| Compound | Space group | System | Method | Remark | Result |
|---|---|---|---|---|---|
| MgO | Fm-3m | Na on Mg's site next to Na on Mg's site, in its lowest form at each charge | HSE06 | not checked against measurements | relaxation volume in charge state 0 11.7 Å^3 |
| monoclinic HfO2 | P21/c | F on O's site next to Sr on Hf's site, in its lowest form at each charge | r2SCAN | not checked against measurements | V_rel (q = -1, EF = VBM) 13.7 Å^3; relaxation volume in charge state -1 with the Fermi level at the conduction band minimum 12.9 Å^3; strain derivative of the defect formation energy, dE_f/dε, for biaxial tension in the (001) plane, q = -1, EF at the VBM -245 meV/%; formation energy change per unit tensile strain under [100] uniaxial stress, q = -1, EF at the valence band maximum -124 meV/% |
| hexagonal GaN | - | fluorine–scandium complex (F_N–Sc_Ga), lowest-energy structure taken separately for each charge | r2SCAN | not checked against measurements | relaxation volume in charge state 0 9.6 Å^3; strain derivative of the formation energy in charge state 0 under tensile biaxial strain in the (001) plane -117 meV/%; minimum ∂E_form/∂ε over orientations, uniaxial tension along [100] with lateral relaxation, charge state 0 -54 meV/%; rate of change of the formation energy with uniaxial-stress tensile strain along [100], q = 0, highest value over orientations -32 meV/% |
| cubic Y2O3 | - | beryllium in an interstitial position (Be_i), minimum-energy geometry along the jump path | HSE06 | a rival form or path lies close; not checked against measurements | V_rel (q = +2, EF = VBM) 7.7 Å^3; relaxation volume in charge state +2 with the Fermi level at the conduction band minimum 16.9 Å^3 |
| Ni2Al3 | P-3m1, No. 164 | boron in an interstitial position (B_i), other low-energy configuration (not the ground-state site), B next to 3 Ni and 4 Al, Al host atoms pushed off lattice sites, d = 1.22 Å to nearest ideal Al site | r2SCAN | rough, from a coarse k-mesh | Ω_rel 1.6 Å^3 |
| RuO2 | P42/mnm | Cl migration by the interstitial mechanism, at rest Cl takes a site of O and pushes that atom out, at the highest saddle for diffusion in three dimensions, Cl next to 6 O and 3 Ru, host O displaced off the lattice sites | r2SCAN | run without spin, though r2SCAN would give the crystal moments; rough, from a coarse k-mesh | Ω_rel 9.7 Å^3 |
| rutile SnO2 | - | aluminum–gallium complex (Al_Sn–Ga_Sn), lowest-energy structure taken separately for each charge | HSE06 | the pair may not be bound; not checked against measurements | V_rel (q = -2, EF = VBM) -10.6 Å^3; relaxation volume in charge state -2 with the Fermi level at the conduction band minimum -28.2 Å^3; strain derivative of the defect formation energy, dE_f/dε, for biaxial tension in the (001) plane, q = -2, EF at the VBM 103 meV/%; formation energy change per unit tensile strain under [100] uniaxial stress, q = -2, EF at the valence band maximum 21 meV/% |
| cubic InP | F-43m, No. 216 | calcium in an interstitial position (Ca_i), minimum-energy geometry along the jump path | HSE06 | a rival form or path lies close; the same calculation in r2SCAN missed its lab check | V_rel (q = +2, EF = VBM) 29.5 Å^3; relaxation volume in charge state +2 with the Fermi level at the conduction band minimum 57.9 Å^3 |
| zinc-blende SiGe | F-43m | Nb on Si's site, an ordered alloy, in its lowest form at each charge | HSE06 | not checked against measurements | V_rel (q = -1, EF = VBM) 11.6 Å^3; relaxation volume in charge state -1 with the Fermi level at the conduction band minimum 14.4 Å^3; strain derivative of the defect formation energy, dE_f/dε, for biaxial tension in the (001) plane, q = -1, EF at the VBM -80 meV/%; formation energy change per unit tensile strain under [110] uniaxial stress, q = -1, EF at the valence band maximum -38 meV/% |
| zircon-type HfSiO4 | - | boron–fluorine complex (B_Si–F_O), lowest-energy structure taken separately for each charge | DD-r2SCAN | not checked against measurements | relaxation volume in charge state 0 -3.9 Å^3; strain derivative of the formation energy in charge state 0 under tensile biaxial strain in the (001) plane 47 meV/%; minimum ∂E_form/∂ε over orientations, uniaxial tension along [100] with lateral relaxation, charge state 0 -13 meV/%; rate of change of the formation energy with uniaxial-stress tensile strain along [100], q = 0, highest value over orientations 57 meV/% |
| alpha-quartz GeO2 | P3121 | Mg on Ge's site, in its lowest form at each charge | DD-r2SCAN | not checked against measurements | V_rel (q = -2, EF = VBM) 5.3 Å^3; relaxation volume in charge state -2 with the Fermi level at the conduction band minimum -9.9 Å^3; strain derivative of the defect formation energy, dE_f/dε, for biaxial tension in the (001) plane, q = -2, EF at the VBM -23 meV/%; minimum ∂E_form/∂ε over orientations, uniaxial tension along [100] with lateral relaxation, charge state -2, Fermi level at Ev -17 meV/%; maximum strain derivative of the defect formation energy over orientations, uniaxial tension along [100], charge state -2, Fermi level at the VBM 8 meV/% |
| cubic BN | - | carbon–oxygen complex (C_B–O_N), lowest-energy structure taken separately for each charge | HSE06 | not checked against measurements | relaxation volume in charge state 0 1.5 Å^3; strain derivative of the formation energy in charge state 0 under tensile biaxial strain in the (001) plane -59 meV/%; minimum ∂E_form/∂ε over orientations, uniaxial tension along [110] with lateral relaxation, charge state 0 -120 meV/%; rate of change of the formation energy with uniaxial-stress tensile strain along [110], q = 0, highest value over orientations 61 meV/% |